First-principles data

* short-circuited Mo(110)/Hf₀.₅Zr₀.₅O₂(001)/Mo(110) capacitor with a polar Pca2_1 film, 8 cation planes thick, ordered alloy, bcc Mo strained to fit the film, abrupt single-domain model, polarization counted from cubic fluorite, polarized from bottom to top, with one O vacancy between cation planes 4 and 5 from the bottom, on a site that is threefold in the bulk, one per 79 Å², neutral cell: r2SCAN+rVV10 (remark: not checked against measurements) shortest vacancy–Zr distance after geometry optimization 2.02 angstrom, shortest vacancy–O distance after geometry optimization 2.44 angstrom, shortest vacancy–Hf distance after geometry optimization 2.15 angstrom
* ferroelectric orthorhombic (Pca2_1) Hf₀.₅Zr₀.₅O₂(001) sandwiched between RhAl(110) electrodes under short-circuit conditions, 8 cation planes thick, ordered alloy, CsCl-type RhAl strained to fit the film, abrupt single-domain model, polarization counted from cubic fluorite, polarized from bottom to top, with one O moved from the film's outermost layer into the electrode at the bottom interface, one per 79 Å², neutral cell: r2SCAN+rVV10 (remark: not checked against measurements; an electrode reconstructed) shortest vacancy–Zr distance after geometry optimization 2.05 angstrom, shortest vacancy–Rh distance after geometry optimization 1.23 angstrom, shortest vacancy–O distance after geometry optimization 2.58 angstrom, shortest vacancy–Al distance after geometry optimization 1.79 angstrom, distance from the moved O to the nearest Rh (after relaxation) 2.19 Å, distance from the moved O to the nearest O (after relaxation) 2.49 Å
* short-circuited Pt(110)/Hf₀.₅Zr₀.₅O₂(001)/Pt(110) capacitor with a polar Pca2_1 film, 8 cation planes thick, ordered alloy, fcc Pt strained to fit the film, abrupt single-domain model, polarization counted from cubic fluorite, polarized from bottom to top, with one O vacancy in the outermost layer at the top interface, one per 79 Å², neutral cell: r2SCAN+rVV10 (remark: not checked against measurements; the electrode is strained by up to 5.7%; an electrode reconstructed) shortest vacancy–Zr distance after geometry optimization 2.09 angstrom, shortest vacancy–Pt distance after geometry optimization 2.10 angstrom, shortest vacancy–O distance after geometry optimization 1.89 angstrom, shortest vacancy–Hf distance after geometry optimization 1.83 angstrom
* polar orthorhombic Hf₀.₅Zr₀.₅O₂(001) thin film (space group Pca2_1) with cobalt-terminated CoSi₂(001) top and bottom electrodes shorted together, 8 cation planes thick, ordered alloy, fluorite-type CoSi2 strained to fit the film, abrupt single-domain model, polarization counted from cubic fluorite, polarized from bottom to top, with one O vacancy in the outermost layer at the bottom interface, one per 53 Å², neutral cell: r2SCAN+rVV10 (remark: not checked against measurements; the electrode is strained by up to 5.1%) shortest vacancy–Zr distance after geometry optimization 2.09 angstrom, shortest vacancy–Si distance after geometry optimization 2.43 angstrom, shortest vacancy–O distance after geometry optimization 2.34 angstrom, shortest vacancy–Hf distance after geometry optimization 2.19 angstrom, shortest vacancy–Co distance after geometry optimization 1.91 angstrom
* short-circuited Ru(0001)/Hf₀.₅Zr₀.₅O₂(111)/Ru(0001) capacitor with a polar Pca2_1 film, 6 cation planes thick, ordered alloy, hcp Ru strained to fit the film, abrupt single-domain model, polarization counted from cubic fluorite, polarized from bottom to top, with one O vacancy just above cation plane 5 from the bottom (by its place in the cubic fluorite), on a site that is fourfold in the bulk, one per 45 Å², neutral cell: r2SCAN+rVV10 (remark: not checked against measurements) shortest vacancy–Zr distance after geometry optimization 2.37 angstrom, shortest vacancy–O distance after geometry optimization 2.23 angstrom, shortest vacancy–Hf distance after geometry optimization 2.29 angstrom
* ferroelectric orthorhombic (Pca2_1) Hf₀.₅Zr₀.₅O₂(001) sandwiched between CoAl(110) electrodes under short-circuit conditions, 8 cation planes thick, ordered alloy, CsCl-type CoAl strained to fit the film, abrupt single-domain model, polarization counted from cubic fluorite, polarized from bottom to top, with one O moved from the film's outermost layer into the electrode at the bottom interface, one per 79 Å², neutral cell: r2SCAN+rVV10 (remark: not checked against measurements; the electrode is strained by up to 6.9%) shortest vacancy–Zr distance after geometry optimization 1.99 angstrom, shortest vacancy–O distance after geometry optimization 2.21 angstrom, shortest vacancy–Hf distance after geometry optimization 2.33 angstrom, shortest vacancy–Co distance after geometry optimization 1.66 angstrom, shortest vacancy–Al distance after geometry optimization 2.08 angstrom, distance from the moved O to the nearest O (after relaxation) 2.33 Å